Computed values

We ran r²SCAN with HSE06 band edges on F at the O position in scheelite-type zirconium orthogermanate (in the growth regime where the defect forms most readily) and found that its formation energy with Fermi level at valence band top (charge +1) is -2.64 eV, its formation energy with Fermi level at valence band top (charge 0) is 2.22 eV and its formation energy with Fermi level at valence band top (charge -1) is 6.69 eV.
When La2Mo2O7 in Pnnm is calculated with r²SCAN, the net magnetic moment is 0.0 μB per atom.
We ran r²SCAN+rVV10 with HSE06 band edges on a Se-site vacancy in BaGa$_2$Se$_4$ in Cccm (8l site at (0.24, 0.91, 0)) and found that its emission width at 300 K (electron capture at charge +1) is 0.55 eV.
We ran HSE06 on Ge on Al's site next to Ti on Al's site in alpha-Al2O3 in R-3c and found that its metastable transition level above valence band (+1/0) is 5.81 eV, its metastable transition level below conduction band (+1/0) is 2.30 eV, its metastable transition level above valence band (0/-1) is 5.31 eV and its metastable transition level below conduction band (0/-1) is 2.80 eV.
We ran r²SCAN+rVV10 with HSE06 band edges on a Cl-site vacancy in Cs$_2$LiScCl$_6$ in R$\bar{3}$m (18h site at (0.16, 0.84, 0.46), under the most favorable growth conditions for the defect) and found that its formation energy with Fermi level in mid gap is -0.94 eV.
When a substitutionally disordered alloy of Fe$_{0.733}$Nb$_{0.267}$B in Cmcm is calculated with r²SCAN, the mean sizes of spin moments in atomic spheres (Fe) is 2.29 μB.
We ran r²SCAN with HSE06 band edges on Mg vacancy in Mg6GeO8 in Fm-3m and found that its unpaired electrons (charge -1) is 1 and its unpaired electrons (charge -2) is 0.00.
We ran r²SCAN+rVV10 on the (10$\bar{1}$0) face of NH$_4$In(HPO$_3$)$_2$ in P6$_3$mc (terminated by O over HP (out of NH$_2$InP), 2 O, 2 H, NHIn (out of NH$_2$InP), O, 2 O, H and H$_2$P$_2$) and found that its filled surface states above valence top is 1.89 eV, its empty surface states below conduction bottom is 0.45 eV and its tensile surface stress averaged over directions is 0.9 N/m.